Calculated properties

compound	case	method	remark	nearest nonbonded approach of adsorbate Co to surface F [Å]	maximum adsorption-induced Co–C bond length change [Å]	largest change in C–C bond distance upon adsorption [Å]
CoCp2 adsorbed on Si(100)-(2×1), with one F on each dimer atom	molecular adsorption, coverage 0.85 nm⁻²	r²SCAN+rVV10	the gap nearly closes, so it's sensitive to the cell and method	3.51	-0.068	0.015